Formula & Space group & System & Functional & Remark & Result \\
\hline
olivine-type LiInGeO$_4$ & - & 300 K & r2SCAN meta-GGA & - & ω at 50% κ$_{ph}$ accumulation 53 cm⁻¹; ω at 90% κ$_{ph}$ accumulation 135 cm⁻¹ \\
LuY$_{15}$O$_{24}$ & No. 5 & - & r2SCAN meta-GGA & - & maximum polar LO phonon wavenumber 621 cm⁻¹ \\
magnesium telluride & No. 166 & 300 K & r²SCAN+rVV10 & - & κ$_{ph}$ ∥ a 9.1 W/(m K); b-axis lattice thermal conductivity 9.1 W/(m K); c-axis phonon thermal conductivity k$_{ph}$ 1.4 W/(m K) \\
LaAu$_3$In$_4$ & No. 123 & - & r2SCAN meta-GGA & - & intrinsic resistivity at 300 K 21.0 μΩ·cm \\
Ag2In2Se3S & C2 & - & r²SCAN+rVV10 & without LO-TO splitting & ω$_{max}$(Γ) 312 cm⁻¹ \\
BaAs$_2$O$_6$ & No. 193 & 600 K & r2SCAN meta-GGA & - & size of cubic forces relative to harmonic forces in per cent for classical thermal motion 16; 4ph percentage of the scattering rate of heat-carrying modes 6; percentage of κ$_{lat}$ carried by phonon coherences 7 \\
TeS & No. 1 & mobile electrons & r²SCAN+SOC & The undoped crystal's own electrons and holes change the coefficient by 10 μV/K or more up to 10¹⁸ per cm³ at 900 K, and the second set's often at heavier doping and lower temperature too. Those values hang on the gap, and on giving electrons and holes the same relaxation time. r2SCAN usually makes a gap too narrow. HSE06 gives these bands a gap of 1.33 eV & Seebeck coefficient S at T = 600 K and doping concentration 1e+18 cm⁻³ -550 μV/K; Seebeck coefficient S at T = 600 K and doping concentration 1e+19 cm⁻³ -354 μV/K; Seebeck coefficient S at T = 600 K and doping concentration 1e+20 cm⁻³ -180 μV/K; Seebeck coefficient S at T = 600 K and doping concentration 1e+21 cm⁻³ -96 μV/K \\
Al$_2$GeO$_4$(OH)$_2$ & No. 15 & - & r2SCAN meta-GGA & - & static dielectric constant ε$_0$ 7.6 \\
ZnIn2SeS3 & P1 & at 300 K & r²SCAN+rVV10 & - & median mean free path (MFP) of heat-conducting phonons 100 nm; median v$_g$ (heat carriers) 2.1 km/s; median phonon lifetime (heat-carrying modes) 43 ps \\
MgNiF5 & P21/c & - & r²SCAN+U & - & r.m.s. amplitude of vibration of fluorine parallel to the a axis at 298 K 0.103 Å; √⟨u_b²⟩ of F at 298 K 0.103 Å; rms displacement of F along c at 298 K 0.111 Å \\
La$_3$AgGeS$_7$ & No. 173 & 300 K & r2SCAN meta-GGA & - & median group speed of heat-carrying modes in the direction of poorest heat conduction 1.7 km/s; median heat-carrier lifetime in the least thermally conductive direction 16 ps \\
Bi2AsTe & R-3m & - & PBEsol+SOC & - & intrinsic resistivity at 300 K 28.0 μΩ·cm \\
Hf2Pt2AlSb & I-42d & - & r²SCAN+SOC & The undoped crystal's own electrons and holes change the coefficient by 10 μV/K or more up to 10¹⁸ per cm³ at 900 K, and the second set's often at heavier doping and lower temperature too. Those values hang on the gap, and on giving electrons and holes the same relaxation time. HSE06 gives these bands a gap of 1.24 eV & undoped conductivity σ divided by scattering time τ at 600 K 0.00033 ×10¹⁸ per Ω m s; undoped conductivity σ divided by scattering time τ at 900 K 0.018 ×10¹⁸ per Ω m s \\
Ta$_3$SBr$_7$ & No. 8 & - & r²SCAN+rVV10 and r²SCAN & - & second-order elastic constant C$_{44}$ 8.3 GPa; second-order elastic constant C$_{55}$ 9.1 GPa; second-order elastic constant C$_{66}$ 41.5 GPa; second-order elastic constant C$_{15}$ -2.4 GPa; second-order elastic constant C$_{25}$ 2.4 GPa; second-order elastic constant C$_{35}$ -0.3 GPa \\
ZnMoN$_2$ & No. 194 & 300 K & r2SCAN meta-GGA & - & size of cubic forces relative to harmonic forces in per cent for classical thermal motion 11; 4ph percentage of the scattering rate of heat-carrying modes 15; percentage of κ$_{lat}$ carried by phonon coherences 1 \\
yttrium borate & No. 167 & 300 K & r2SCAN meta-GGA & - & ω at 50% κ$_{ph}$ accumulation 82 cm⁻¹; ω at 90% κ$_{ph}$ accumulation 192 cm⁻¹ \\
Pr$_2$SiO$_4$(CN$_2$) & No. 2 & - & r2SCAN meta-GGA & 4f levels left out & computed E$_g$ (direct) 4.29 eV \\
Y$_2$VIr$_3$ & No. 166 & - & r2SCAN meta-GGA & - & superconducting transition temperature for μ* = 0.10 0.17 K; superconducting transition temperature for μ* = 0.16 0.00 K \\
lead selenide & No. 63 & - & HSE06+SOC & - & intrinsic S$_{aa}$(600 K) 465 μV/K; intrinsic S$_{aa}$(900 K) 355 μV/K; b-axis Seebeck coefficient α$_b$ (undoped, T = 600 K) -822 μV/K; b-axis Seebeck coefficient α$_b$ (undoped, T = 900 K) -647 μV/K; intrinsic Seebeck coefficient along the c axis at 600 K 106 μV/K; intrinsic Seebeck coefficient along the c axis at 900 K 104 μV/K \\
Cu$_2$Co(AsO$_4$)$_2$ & No. 2 & - & r²SCAN+U and HSE06 & - & static dielectric constant ε$_0$ 9.2 \\
B2 ZrRu & No. 221 & - & r2SCAN meta-GGA & - & square root of the per-axis mean-square displacement (MSD) of Zr at 0 K 0.034 Å; square root of the per-axis mean-square displacement (MSD) of Ru at 0 K 0.033 Å \\
Pb$_2$VO$_2$F$_5$ & No. 2 & - & r2SCAN meta-GGA & - & r.m.s. amplitude of vibration of lead parallel to the a axis at 298 K 0.121 Å; √⟨u_b²⟩ of Pb at 298 K 0.116 Å; rms displacement of Pb along c at 298 K 0.116 Å; r.m.s. amplitude of vibration of vanadium parallel to the a axis at 298 K 0.107 Å; √⟨u_b²⟩ of V at 298 K 0.102 Å; rms displacement of V along c at 298 K 0.099 Å \\
AgCr(SO$_4$)$_2$ & No. 12 & - & r²SCAN+U & - & magnetic moment per atom 0.00 Bohr magnetons per atom \\
gallium tantalate & No. 65 & 300 K & r2SCAN meta-GGA & - & size of cubic forces relative to harmonic forces in per cent for classical thermal motion 13; 4ph percentage of the scattering rate of heat-carrying modes 9; percentage of κ$_{lat}$ carried by phonon coherences 3 \\